Simulation summary

| compound | symmetry | case | method | remark | result | experiment |
|---|---|---|---|---|---|---|
| MgCdZn4O6 | P3m1 | - | MACE-MPA-0 (machine-learned potential) | - | shear modulus (Hill average) 33.97 GPa; Young's modulus (Hill average) 92.80 GPa; elastic constant C11 162.3 GPa; elastic constant C12 92.79 GPa; elastic constant C13 85.93 GPa; elastic constant C33 186.6 GPa | - |
| AlAg2Co | No. 156 | collinear AFM, moments changing sign from one (10-10) plane to the next | DFT-PBEsol | - | calculated band gap 0.00 eV | - |
| ordered InP0.5Sb0.5 | No. 160 | under uniaxial strain of +1.5% in the [0001] direction | DFT-PBEsol | - | volume 29.8 Å³ per atom | - |
| ordered Hf0.25Ti0.75O2 | No. 12 | +3% equibiaxial strain in (100) | GFN1-xTB (tight binding) | - | volume 10.0 Å³ per atom | - |
| ordered Hf0.25Zr0.75O2 | No. 115 | - | PET-MAD-S 1.6 (machine-learned potential) | - | volume 11.3 Å³ per atom | - |
| Al5GaP6 | P31m | - | DFT-PBE | - | energy of formation -0.60 eV per atom | - |
| MgGeNP | No. 156 | - | DFT (r2SCAN) | - | volume 16.8 Å³ per atom | - |
| HfGeSi2O8 | P3m1 | at 4.5 GPa | GLLB-SC | - | calculated band gap 7.92 eV | - |
| SnCSi2O8 | C2 | - | SevenNet-0 (machine-learned potential) | - | lowest optical phonon at the zone centre (negative if imaginary) 88.73 cm⁻¹ | - |
| AgLaO3 | No. 221 | under 15 GPa pressure | DFT-PBE | - | calculated band gap 0.00 eV | - |
| LiF | Fm-3m | - | PET-OMAD-S (machine-learned potential) | - | longitudinal speed of sound in a polycrystal 7.728 km/s; transverse speed of sound in a polycrystal 4.574 km/s; elastic Debye temperature 753.8 K | longitudinal speed of sound = 7.203 km/s (rock salt, 297 K, adiabatic, Hill average from single-crystal constants, resonance), transverse speed of sound = 4.285 km/s (rock salt, 297 K, adiabatic, Hill average from single-crystal constants, resonance), Debye temperature = 740 K (value at 0 K) |
| SnIn3Cu2 | No. 38 | under 1.5 GPa pressure | r²SCAN+D3(BJ) | - | density of states within about 0.2 eV of the Fermi level 0.354 states/eV per atom | - |
| Ga3In3N4As2 | No. 156 | - | DFT-PBEsol | - | energy of formation 0.01 eV per atom | - |
| half-Heusler NiHfSi | - | under 8 GPa pressure | PET-OMat-S+D3(BJ) (machine-learned potential) | - | volume 14.9 Å³ per atom | - |
| ordered W0.75Mo0.25Se2 | No. 25 | under uniaxial strain of +1.2% in the [010] direction | DFT-PBE | doubtful | mean electron mass 0.78 electron masses | - |
| Nb5ZrN6 | No. 12 | - | LDA (VWN) | - | density of states within about 0.4 eV of the Fermi level 0.401 states/eV per atom | - |